First-principles data

Ni₂Ge in #62, r2SCAN-relaxed structure, b < a < c
functional: r2SCAN + spin-orbit coupling
(ρ₀λ)_a, constant mean free path: 11.4 ×10⁻¹⁶ Ω m²
ρλ along the b axis at constant λ: 12.0 ×10⁻¹⁶ Ω m²
ρλ along the c axis at constant λ: 13.7 ×10⁻¹⁶ Ω m²
ρ×λ figure of merit (constant mean free path, from the isotropic average of the conductivity tensor): 12.3 ×10⁻¹⁶ Ω m²

2H-WS₂, As interstitial defect
functional: r2SCAN+rVV10
remark: this charge state isn't settled
nearest-neighbour As–S distance, charge state +1: 2.48 Å

HfZrO4 in P21, Ti on Zr's site, an ordered alloy
functional: r2SCAN with HSE06 band edges
remark: this method missed its lab check on levels
ZPL energy for hole capture by the -1 charge state: 3.97 eV
relaxation energy E_rel (hole capture, initial charge -1): 0.85 eV
mean phonon energy Eph for capture of a hole by the -1 charge state: 68 meV
lower limit on the Huang–Rhys factor for hole capture by a center of charge -1: 12.5
classical barrier for nonradiative hole capture in charge state -1: 2.86 eV
emission FWHM at 300 K for hole capture in charge state -1: 0.61 eV

AlN(0001) with every outermost Al atom capped, 75% by NH₂ and 25% by NH₃, reaction N-H* + HfCp(NMe2)3 → N-Hf(C5H5)(NMe2)2* + HNMe2 (HfCp(NMe2)3 = (cyclopentadienyl)tris(dimethylamido)hafnium), 1.00 nm² periodic slab model
functional: r2SCAN+rVV10
remark: this method missed its lab check on barriers; the polar slab has an unscreened field; the product isn't quite the equation's
activation barrier from the adsorbed state: 2.22 eV
ΔE‡ relative to the separated reactants: 1.43 eV

pristine Mo(110), ordered monolayer of the carboxylic acid C3H6O2 (R-COOH → RCOO* + ½ H2, R = ethyl), 1-molecule cell, 4.77 molecules/nm²
functional: BEEF-vdW on rev-vdW-DF2 geometries
remark: not checked against measurements; a carboxylate has bent over, and binds through its carbon too
energy change per molecule on reaction of the gas with the uncoated surface (negative if energy is released): -1.77 eV

gaseous HfCpCl3, name: trichloro(cyclopentadienyl)hafnium
functional: r2SCAN-D4//ωB97X-D3(BJ)
remark: not checked against measurements
first vertical ionization energy: 9.39 eV
adiabatic ionization energy: 9.06 eV
vertical electron affinity EA_v: 0.34 eV
electron affinity E(optimized neutral) − E(optimized anion): 0.71 eV
E(neutral) − E(anion) at the anion's equilibrium geometry: 1.15 eV

ZnO in #186, I2 stacking fault on (0001), 2×10²⁰ e⁻/cm³ in the conduction band
functional: r²SCAN
excess volume per unit fault area, ΔV/A: 0.025 Å

clean (110) surface of NiAl, surface Al atom (bonded to 6 Ni and 3 Al, and to Cl and W of the adsorbate; 0.1 Å above the adsorbate-free surface's top heavy atom) beside reacted WCl6 (split into Cl4W (on Al and Ni) and 2 × Cl (on Al and Ni)), areal coverage of 1.08 per square nanometer
functional: r2SCAN ΔSCF on r2SCAN+rVV10 geometries
remark: its lab check passed, but had no case like this; other products may be lower
XPS chemical shift of Al 2p3/2 from the substrate component: 0.49 eV
initial-state term of ΔEB(Al 2p3/2) relative to the substrate line: 0.63 eV
core-hole screening contribution to the Al 2p3/2 BE shift relative to the substrate signal: -0.14 eV

CHCHCHC(a) → CCHCHC(a) + H(a) on the Rh(111) facet
functional: r2SCAN+rVV10//rev-vdW-DF2
remark: the same calculation in rev-vdW-DF2 missed its lab check; the slab's lower magnetic state isn't used
forward activation barrier from the adsorbed reactant: 0.30 eV

reaction Ru(dmpd)* → Ru* + dmpd* on Ru(10-11), dmpd: 2,4-dimethylpentadienyl
functional: r2SCAN+rVV10//rev-vdW-DF2
remark: this method puts whole depositions too far uphill
ΔE_rxn (species adsorbed separately): -0.05 eV

AlN in the flat-layer P6_3/mmc-type hexagonal structure (planarity imposed), with Mg on 25% and Ta on 12.5% of cation sites, in-plane lattice fixed to that of wurtzite (0001) at -2% biaxial strain, one Al₃₀Mg₁₂Ta₆N₄₈ special quasirandom structure
functional: r²SCAN
remark: not checked against measurements
a: 3.157 Å
lattice parameter c: 4.604 Å

gas-phase abstraction Ru(dmbd)(CO)3 + OH → Ru(CH3C(CH2)C(CH2)CH2)(CO)3 + H2O, dmbd: 2,3-dimethylbutadiene
functional: transition-state theory with Eckart tunneling on ωB97M-V//ωB97X-D3(BJ)
remark: not checked against measurements
log10 of the fraction of collisions leading to reaction at 100 °C (high-pressure limit): -3.8
log10 of the fraction of collisions leading to reaction at 200 °C (high-pressure limit): -3.8
log10 of the fraction of collisions leading to reaction at 300 °C (high-pressure limit): -3.8
log10 of the fraction of collisions leading to reaction at 400 °C (high-pressure limit): -3.8

bare W(100) surface, one impact of a neutral 8 eV He atom, normally incident, aimed 1.41 Å from one top-layer W atom and 1.74 Å from another, substrate temperature 0 K, depths relative to the highest substrate atom, negative above it
functional: r2SCAN molecular dynamics
remark: one trajectory, not a mean
projectile dNN (t = 24.2 fs): 1.43 Å
projectile dNN (t = 27.3 fs): 1.59 Å
projectile dNN (t = 36.1 fs): 2.34 Å
projectile dNN (t = 39.7 fs): 2.53 Å
projectile dNN (t = 43.2 fs): 2.86 Å
projectile dNN (t = 50 fs): 3.79 Å

Si(111), with one H on each top Si atom, etch step (*Si)3SiH + HF(g) → (*Si)3SiF + H2(g) (HF replacing H), 1.15 nm² cell
functional: transition-state theory on ωB97M-V//r2SCAN+rVV10 with a CCSD(T) cluster correction
remark: r2SCAN+rVV10 missed its lab check on barriers
log10 of the rate per empty site in s⁻¹ for gas-phase reactant at 1 Torr crossing the barrier at 25 °C: -21.8
log10 of the rate per empty site in s⁻¹ for gas-phase reactant at 1 Torr crossing the barrier at 250 °C: -11.0
log10 of the rate per empty site in s⁻¹ for gas-phase reactant at 1 Torr crossing the barrier at 600 °C: -5.1

organosilicate glass (SiCOH) with two methyl groups to three Si (modelled as Si27C18O45H54), reaction Si-CH3 + NH3 → Si-NH2 + CH4 of one molecule with one Si-CH3 bond, at one 1.84 Å bond picked as typical, with the attacked Si bonded to 3 O and 1 C, and the leaving C to 3 H and 1 Si at angles of 109°, 110° and 113° to the bond
functional: r2SCAN+rVV10
remark: the glass is a bond-switching model
ZPE correction to the energy of the reactant complex (relative to the isolated molecule and pristine glass): 0.06 eV
zero-point energy (ZPE) contribution to the transition state energy, referenced to the isolated molecule and the empty glass: -0.04 eV
zero-point energy correction to the energy of reaction (from the gas-phase molecule and the empty glass, with the by-product released as free gas): 0.00 eV

the gas-phase dissociative ionization e⁻ + GeI → Ge + I⁺ + 2 e⁻
functional: PBE0-D3(BJ)//ωB97X-D3(BJ)
remark: not checked against measurements; an atom's spin-orbit lowering may be too small
thermochemical threshold Eth(0 K): 13.34 eV

adsorbate-free m-HfO₂(-111), ligand transfer O* + SF4 → O-SF3* + F*, which hands F to a top Hf atom (originally bonded to 6 O), in-plane supercell area: 1.31 nm2
functional: rev-vdW-DF2//r2SCAN+rVV10
remark: not checked against measurements
reaction energy with the separated reactants as the zero of energy: -1.63 eV
ΔE (separated reactants → product, best site): -1.70 eV

OH-terminated amorphous InGaZnO₄ (6.9 OH nm⁻²), reaction O-InMe(dmp)* + H2O → O-In(OH)(dmp)* + CH4 (co-reactant's ligand exchange; following O-H* + InMe2(dmp) → O-InMe(dmp)* + CH4; the grafted In is bonded to two O of the surface; dmp = 3-dimethylaminopropyl), computational cell spanning 1.16 nm^2
functional: rev-vdW-DF2//r2SCAN+rVV10
remark: r2SCAN+rVV10 missed its lab check on barriers; one patch of a glass that a learned potential made; the barrier may be largely the molecule's release from another site
activation energy from the adsorbed state: 1.44 eV
saddle-point energy relative to the reactant asymptote: 0.67 eV
Ea,rev (from adsorbed products): 1.48 eV

amorphous Al₂O₃ surface with an OH density of 7.2 nm⁻², reaction MoO2Br2 → MoO2Br* + Br*, 1.11 nm² periodic slab model
functional: optB88-vdW//r2SCAN+rVV10
remark: not checked against measurements; one patch of a glass that a learned potential made; other bonds change too; the slab has a lower form
reaction energy to the adsorbed products relative to the separated reactants (annealed surface): -1.39 eV

reaction Ir(MeCp)(cod)(g) + 9/2 CH3CH2OH(g) → Ir(s) + 9/2 CH3CHO(g) + 7 C2H4(g), cod: 1,5-cyclooctadiene
functional: rev-vdW-DF2
remark: this method missed its lab check, putting depositions too far uphill
reaction energy without zero-point or thermal corrections: 5.66 eV
Gibbs free energy change at 200 °C for gaseous reactants and products each at 1 bar: -0.32 eV
Gibbs free energy change at 300 °C for gaseous reactants and products each at 1 bar: -1.39 eV
Gibbs free energy change at 400 °C for gaseous reactants and products each at 1 bar: -2.46 eV

C in #227, slip by 1/2[1-10] on the (111) plane, shuffle-set slip, 2×10²⁰ valence-band holes per cubic centimeter
functional: LDA on r2SCAN geometries
remark: not checked against measurements
γ_usf, relaxed parallel as well as perpendicular to the slip plane: 9162 mJ/m²

the 180° domain wall on (10-10) in wurtzite Al0.796B0.204N, the zigzag inversion boundary IDB*, one random arrangement of 216 sites
functional: HSE06 on r2SCAN+rVV10 geometries
remark: not checked against measurements; the path didn't fully converge
average barrier to domain-wall displacement by one step with the wall constrained to stay planar: 441 mJ/m²

gas-phase reaction GaH2(NEt2) → GaH2(NHEt) + C2H4
functional: ωB97M-V
magnitude of the imaginary vibrational frequency at the first-order saddle point: 853 cm⁻¹
interatomic distance between carbon and hydrogen in the transition state, for the bond that breaks: 1.753 Å
interatomic distance between nitrogen and carbon in the transition state, for the bond that breaks: 1.562 Å
transition-state N-H bond length (bond being formed): 1.130 Å

amorphous SiO2 with 1.4 free OH per nm², etch step (*O)3SiF + HF(g) + H2O(g) → (*O)2SiF2 + *OH + H2O(g) (HF breaking the Si-O back bond, with H2O as the proton's relay), at the Si that starts bonded to F at 1.58, O at 1.62, O at 1.64 and O at 1.66 Å, whose 1.66 Å bond breaks, 1.45 nm² cell
functional: r2SCAN+rVV10
remark: this method missed its lab check on barriers; a lower adsorbed state, with the proton already passed, may exist; one patch of a glass that a learned potential made; one site of one small amorphous model; the surface is metastable, as it has a lower form
activation energy from the adsorbed state: 0.38 eV